DFT results

## GaAl3P4 (space group P-43m), Au on Ga's site, an ordered alloy
HSE06 hybrid DFT results
d_min(Au–P), q = 0: 2.40 angstrom
Au displacement from the ideal lattice site, charge state 0: 0.14 angstrom